At the transition-state theory on rev-vdW-DF2//r2SCAN+rVV10 level, the reaction HfI4 → HfI3* + I* at a full inhibitor layer of pyridine (bound by pyridine → C5H4N* + ½ H2; 4.7 per nm²), less one molecule per cell, on bare W(110) slab (surface cell area 1.48 nm², p = 10 Pa) (remark: not checked against measurements; from a constrained structure, not a true saddle; the inhibitors move aside, over an unknown barrier; the rate leaves out the wait in a deeper state, so may be far too fast; the top may be a constrained point on the way into the layer; with estimated vibrations) shows an Arrhenius Ea of the reaction from the adsorbed state at 250 °C of 0.21 eV, a log10 of the first-order rate constant for reaction of the adsorbed species, in s⁻¹, at 250 °C of 10.2, a log10 of the rate constant of the reverse reaction in s⁻¹ at 250 °C of -4.0 and a log10 of the reactive sticking probability at 250 °C of -0.3.
According to r2SCAN, a Ga atom (bonded to 4 O at 1.80 to 1.93 Å) in InGaZnO4 quenched into the amorphous state at 3 K ps⁻¹ (non-defective cell, melt-quench realization 4) (remark: such values missed their lab check; a learned potential made the glass) has a ⁷¹Ga quadrupole coupling constant (C_Q) of -15.0 MHz and an EFG asymmetry parameter η of 0.85.
At the scalar-relativistic LDA level, a pair of neutral O and Rb atoms in vacuum (lowest electronic state found, head-on collision, vs. center-of-mass energy) (remark: not checked against measurements) shows an internuclear separation at closest approach for E = 1000 eV of 0.4231 Å and an internuclear separation at closest approach for E = 3000 eV of 0.2742 Å.
According to rev-vdW-DF2, NH3 adsorbed on Rh(111) precovered with 7.0 Cl per nm² (1.01 nm² cell) (remark: this method missed its lab check on clean surfaces) has a ΔE_ads (negative for stable adsorption) of -1.15 eV and a coverage-induced change in adsorption energy from the clean surface (positive if weaker) of -0.01 eV.
At the LAK on r2SCAN geometries level, an O atom (bonded to 3 In and 1 Zn; 3.23 Å from the defect) at an O vacancy holding one H (charge -1; as H on metal; the missing O was bonded to 1 In and 2 Ga; nearest metals Ga at 1.8 Å, In at 2.1 Å, Ga at 2.7 Å, In at 3.2 Å and Zn at 3.3 Å) in non-crystalline In–Ga–Zn oxide with [In]:[Ga]:[Zn] = 2:1:1 (remark: such values missed their lab check; a learned potential made the glass; it may ionize in a larger cell; metals trap two of the electrons, and in HSE06 such forms are almost never as stable as charge +1; includes a lasting rearrangement of the glass) shows a NQCC C_Q for ¹⁷O of 2.29 MHz.
According to r2SCAN+rVV10, the reaction Ru(EtCp)(dmpd) → C14H19Ru* + H* (by C-H scission; Ru(EtCp)(dmpd) = (2,4-dimethylpentadienyl)(ethylcyclopentadienyl)ruthenium) on bare Mo(110) slab (A = 1.12 nm² per cell) has a dTS(C–H) of the bond cleaved in the reaction of 1.51 Å, a lower bound on the imaginary frequency of the transition state of 890 cm^-1 and a ZPE correction to ETS (reference: separated reactants) of -0.37 eV.
According to PBEsol, Si at the Σ7 (21-30)[0001] symmetric tilt grain boundary in hcp Ru (one solute atom per 0.61 nm²) (remark: only its sign in r2SCAN was checked against measurements; the host has moments that may be an artifact) has a Rice-Wang embrittlement energy per solute atom, signed negative for embrittlers and positive for cohesion enhancers, solute at its lowest-energy site on either fracture surface of -0.65 eV.
According to HSE06//r2SCAN+rVV10, bare rutile GeO2(110) (remark: a thin slab's edges, which may be those of its other face) has an E_VBM vs. vacuum level of -9.12 eV and a conduction band minimum relative to the vacuum level of -5.63 eV.
At the r2SCAN+rVV10 level, an adsorbed Cu monomer on Ti(0001) stretched biaxially by 1.5% (remark: not checked against measurements) shows a lowest hopping diffusion barrier of 0.049 eV.
According to r2SCAN + one-dimensional multiphonon theory with HSE06 coupling, substitutional gold on the silicon site in α-quartz silica (P3_221) (net magnetization 0 μB (q = -1), 1 μB (q = -2)) (remark: a lower electronic state was found; one vibration describes it poorly; other routes probably dominate; the repulsion is overstated; such values missed their lab check badly, and real capture can be far faster) has a direct nonradiative multiphonon electron capture cross section at T = 300 K, initial charge state -1 of 2.7e-23 cm².
According to optB88-vdW//rev-vdW-DF2, the reaction SiI3N(C(CH3)(NCH3))(CH3)* → SiI2N(C(CH3)(NCH3))(CH3)* + I* on Ru/Si-terminated CsCl-type RuSi(110) (remark: the same calculation in rev-vdW-DF2 missed its lab check) has an apparent activation energy relative to the gas-phase reactant of -1.12 eV.
According to r2SCAN with HSE06 band edges, substitutional cadmium in silicon-I (growth conditions chosen to minimise the dopant's formation energy, chemical potentials of 0 eV (Cd) and 0 eV (Si) referenced to the elements) (remark: not checked against measurements) has a formation energy (charge -1, Fermi level at VBM) of 3.23 eV and a formation energy (charge -2, Fermi level at VBM) of 4.30 eV.
At the r2SCAN level, diffusion of the Mo self-interstitial along the (112)[1-10] symmetric tilt grain boundary in C11b MoSi2 (remark: not checked against measurements) shows a migration energy along [1-10] of 2.31 eV.
According to r2SCAN, a Ga atom (with a share of the trapped electrons; neighbours O at 1.82, 1.86 and 1.91 Å; nearest metal In at 2.71 Å; 1.48 Å from the defect) at an O vacancy (charge 0; the missing O was bonded to 1 In, 1 Ga and 2 Zn; nearest metals Ga at 1.5 Å, In at 2.0 Å, Zn at 2.1 Å, Zn at 2.8 Å and Zn at 2.9 Å) in non-crystalline In–Ga–Zn oxide with [In]:[Ga]:[Zn] = 5:1:6 (remark: such values missed their lab check; a learned potential made the glass) has a ⁷¹Ga quadrupole coupling constant (C_Q) of 13.5 MHz and an EFG asymmetry parameter η of 0.28.
According to r2SCAN+rVV10, the band of the scissor of NH2 bonded to Si (3 modes per cell) at the reacting site after the step N-H* + Hf(NMe2)4 → N-Hf(NMe2)3* + HNMe2 on β-Si3N4(0001) surface terminated with 6.0 NH2 and 6.0 NH per nm² (in-plane cell area of 1.5 nm²) (remark: not checked against measurements; the product may have lower forms) has a per-cell infrared absorption intensity for light polarized normal to the surface of 63 km/mol.
At the harmonic transition-state theory on RPBE//rev-vdW-DF2 level, the reaction Mo((CH3)3CN)2(N(CH3)2)(NH2)* → Mo((CH3)3CN)2(N(CH3)2)(NH)* + H* on Mo/N-terminated β-Mo2N(001) (remark: the program warned about an electronic state) shows a log10(k1/s⁻¹), forward step, T = 200 °C of -0.9, a log10(k1/s⁻¹), forward step, T = 300 °C of 1.6, a log10(k1/s⁻¹), forward step, T = 400 °C of 3.3 and a log10 of the backward rate constant in site⁻¹ s⁻¹ at 300 °C and unit coverages of 2.6.
At the PBE0-D3(BJ)/SMD//B3LYP-D4 with 12 explicit outer waters level, C2H4O2(aq) ⇌ H⁺(aq) + C2H3O2⁻(aq) (ligand, in any protonation state: acetate) (remark: the method's mean absolute error on like measurements is 1.6 log units) shows an acid dissociation constant (pKa) at 25 °C of 3.1.
At the r2SCAN-D4//ωB97X-D3(BJ) level, gaseous SiCl(NH2)2 (name: diamidochlorosilicon) (remark: not checked against measurements) shows a vertical ionization energy of 7.81 eV, an adiabatic IP of 6.29 eV, an E(neutral) − E(anion) with both at the neutral equilibrium geometry of 0.47 eV, an adiabatic electron affinity EA_ad of 1.34 eV and a vertical detachment energy of the anion of 2.54 eV.
At the HSE06 level, interstitial O in amorphous In-Zn oxide (In:Zn = 2:1) (at a site where it rests at charge 0 as a peroxide ion, with O bonded to In at 2.17 Å, In at 2.18 Å, and O bonded to In at 2.14 Å, In at 2.26 Å) (remark: a learned potential made the glass; not checked against measurements, and a related check on crystals missed; a single hole may be bound too weakly; one site in one model) shows a (0/−) acceptor level below the conduction band of 0.20 eV, a (−/2−) double acceptor level below the conduction band of 0.98 eV, a (0/−) acceptor level above the valence band of 1.78 eV and a (−/2−) double acceptor level above the valence band of 1.00 eV.
At the HSE06 on r2SCAN geometries level, an O atom (bonded to 4 Zn; 2.63 Å from the defect) at an O vacancy holding one H (charge -1; as H on metal; the missing O was bonded to 1 In, 1 Ga and 2 Zn; nearest metals Zn at 2.0 Å, Ga at 2.0 Å, In at 2.1 Å, Zn at 2.3 Å and Zn at 3.4 Å) in non-crystalline In–Ga–Zn oxide with [In]:[Ga]:[Zn] = 1:1:2 (remark: such values missed their lab check; a learned potential made the glass; it may ionize in a larger cell; metals trap two of the electrons, and in HSE06 such forms are almost never as stable as charge +1) shows a NQCC C_Q for ¹⁷O of 3.72 MHz.
According to optB88-vdW//rev-vdW-DF2, the reaction Co(iPr-dad)2(g) + 3/2 SiH3Cl(g) → CoSi(s) + 2 CH3CH(CH3)NCCHNC(CH3)CH3(g) + 1/2 SiHCl3(g) + 4 H2(g) (iPr-dad: 1,4-diisopropyl-1,4-diazabutadiene) (remark: this method missed its lab check, putting depositions too far uphill) has a reaction energy (electronic) of 2.59 eV, a thermodynamic driving force as ΔG of reaction at 200 °C, each gas at 1 bar of -0.83 eV, a thermodynamic driving force as ΔG of reaction at 300 °C, each gas at 1 bar of -1.42 eV and a thermodynamic driving force as ΔG of reaction at 400 °C, each gas at 1 bar of -2.02 eV.
At the transition-state theory on PBE0-D3(BJ) level, the gas-phase reaction SnH3(OMe) → SnH4 + HCHO (remark: not checked against measurements) shows a log10 of the first-order rate coefficient at the high-pressure limit, in s⁻¹, at 200 °C of -11.5, a log10 of the first-order rate coefficient at the high-pressure limit, in s⁻¹, at 300 °C of -7.2 and a log10 of the first-order rate coefficient at the high-pressure limit, in s⁻¹, at 400 °C of -4.2.
At the PBE0-D3(BJ)//ωB97X-D3(BJ) level, the AlCl⁺ + SiH3O⁻ channel in the electron-impact ion-pair dissociation of gas-phase AlCl(OSiH3) (remark: not checked against measurements) shows an Eth (thermochemical, 0 K) of 9.73 eV.
According to r2SCAN+rVV10, a free-standing (0001) film of 8 cation layers cut from layered hexagonal (P63/mmc) AlN (Miller indices referred to a 3.3 × 3.3 × 4.1 Å cell, clean surface) (remark: not checked against measurements; the k-mesh can miss a band edge) has a mean ionization potential (IP) of the top and bottom surfaces of 5.39 eV, an average electron affinity (EA) of the top and bottom surfaces of 1.54 eV and a theoretical electronic band gap (counting any surface states) of 3.84 eV.
According to PBE0-D3(BJ)//ωB97X-D3(BJ), the gas-phase dissociative electron attachment e⁻ + InMe(OMe)2 → In(OMe)2⁻ + CH3 (remark: not checked against measurements) has an Eth (thermochemical, 0 K) of 0.03 eV.
According to ωB97M-V/C-PCM//B3LYP-D4, the aqueous cleavage of the In-O bond of In(OH)2(H2O)-OGa(OH)2(H2O) (a cluster model of an oxide of In, Ga, Zn or Sn, such as IGZO or ITO) by HF with H3O⁺ (alternative to the lowest reaction path found, bond from metal to entering group formed first, 3 extra explicit waters, c(etchant) = 1 mol/L, etchant fragments already together) (remark: this method missed its lab check; the metal has fewer neighbors than in many solids, so may react far more easily than its film; the metal may hold too few waters; ωB97M-V's barriers on metals are below measured ones; forms with a further bridge, which can be much lower, were left out) has a free energy of activation ΔG_act (25 °C, max. rise from reactants or any prior minimum) of 72.8 kJ/mol.
According to HSE06, a hafnium interstitial in baddeleyite-type hafnium oxide (charge +3, spin 1/2, about C1 symmetry, nucleus: Hf with 7 O at 2.00 to 2.33 Å and 1 Hf at 2.56 Å, 2.56 Å from the atom with the most spin) (remark: hardly checked against measurements for such a metal; the orbital term is left out, and may be large; the isotropic part lacks core polarization) has a ¹⁷⁷Hf principal hyperfine coupling constant (smallest in magnitude) of 3.48 MHz, a ¹⁷⁷Hf HFC principal value Aii (second largest in magnitude) of 6.72 MHz and a largest-magnitude principal value of the ¹⁷⁷Hf hyperfine tensor of 47.4 MHz.
At the transition-state theory on r2SCAN-D4//PBE0-D3(BJ) level, the gas-phase reaction SiI4 + H2O → SiI3(OH) + HI (remark: not checked against measurements; the barrier from the reactants' complex may be much higher) shows a common logarithm of the pseudo-unimolecular rate constant in s⁻¹ at 200 °C with the co-reactant at 100 Pa of -4.7, a common logarithm of the pseudo-unimolecular rate constant in s⁻¹ at 300 °C with the co-reactant at 100 Pa of -3.3 and a common logarithm of the pseudo-unimolecular rate constant in s⁻¹ at 400 °C with the co-reactant at 100 Pa of -2.4.
At the HSE06 level, interstitial Ge in zinc-blende SiGe (F-43m) (an ordered alloy, in its lowest form at each charge) (remark: not checked against measurements) shows a relaxation volume at charge +2, Fermi level at the top of the valence band of 20.1 Å³, a relaxation volume in charge state +2 with the Fermi level at the conduction band minimum of 14.5 Å³, a linear strain dependence of the formation energy under in-plane biaxial tension on (001), defect charge +2, Fermi level pinned at the valence band edge of -138 meV/% and a dE_f/dε (uniaxial stress ∥ [110], tensile ε > 0, q = +2, EF = E_VBM) of -66 meV/%.
At the r2SCAN with HSE06 band edges level, substitutional lanthanum on the indium site in bixbyite indium oxide (Ia-3) (24d site, 6-fold O coordination, mean distance 2.19 Å) shows a highest thermodynamically stable charge state of 2 e and a q_min (lowest stable charge state) of 0.00 e.
At the harmonic transition-state theory on RPBE//rev-vdW-DF2 level, C2H4* dissociation to 2 CH2* on Co(0001) shows a log10(k1/s⁻¹), forward step, T = 200 °C of 2.3, a log10(k1/s⁻¹), forward step, T = 300 °C of 4.2, a log10(k1/s⁻¹), forward step, T = 400 °C of 5.5, a log10 of the backward rate constant in site⁻¹ s⁻¹ at 300 °C and unit coverages of 8.7 and a common logarithm of the reaction probability per molecule striking the surface from the gas at 300 °C of -10.1.
At the r2SCAN-D4//ωB97X-D3(BJ) level, gaseous RuF2(NH2) (name: amidodifluororuthenium) (remark: not checked against measurements) shows a vertical detachment energy of the anion of 1.98 eV.